Simulation summary

crystal  space group  case  method  remark  result
Sn3S2Se4  C2/m, monoclinic  two-dimensional crystal, 1 layer  DFT-PBE  -  electron affinity 5.15 eV
GaAlPSb  R3m, rhombohedral  Ge_Al defect, 1 in 7  DFT-PBE  doubtful: it includes the strain energy of another functional's geometry  substitution energy 0.96 eV
zinc-blende SiC  -  (110) face, 9.3 Å film, hydrogen-capped  optB88-vdW  doubtful: it includes the strain energy of another functional's geometry  surface energy relative to the bulk and H2 molecules 0.033 J/m²
HfTiSi2  Pmc21  Zr substituting for Ti, 12.5% Zr  rev-vdW-DF2  -  density of states within about 0.4 eV of the Fermi level 0.362 states/eV per atom
MoCoSi  F-43m, cubic  -  DFT-PBE  -  lattice constant a 5.545 Å; density 7.127 g/cm³; mean distance to the nearest neighbour 2.401 Å; mean distance from Mo to its 4 nearest neighbours 2.401 Å
BiSbSeTe2  P2/m, monoclinic  two-dimensional crystal, 2 layers  optB88-vdW  -  ionization potential 5.20 eV
Co2PtPdSi4  Pm, monoclinic  Au_Co defect (next to 2 Co, 2 Pt and 6 Si), 1 in 8  DFT-PBE  -  density of states within about 0.4 eV of the Fermi level 0.270 states/eV per atom
LaScIr4  F-43m  neutral Ir-on-Sc antisite, 24-atom cell  DFT-PBEsol  -  mean outward shift of the defect site's first shell of neighbours -0.013 Å; largest shift of a host atom 0.214 Å
monoclinic ZrO2  P21/c  (001) surface, 8.0 Å film  DFT-r2SCAN  doubtful: the cells may differ in a second way, such as a distortion that only some of them made, so their differences needn't come from the stated change  ionization potential 7.42 eV
KLaC2O6  Cm, monoclinic  -  DFT-PBEsol  -  volume 13.4 Å³ per atom
Lu2AgCuS4  Pm, monoclinic  -  DFT-PBE  -  calculated band gap 1.55 eV
Ca3Au  Pnma  -  DFT-PBE  -  density of states within about 0.4 eV of the Fermi level 0.830 states/eV per atom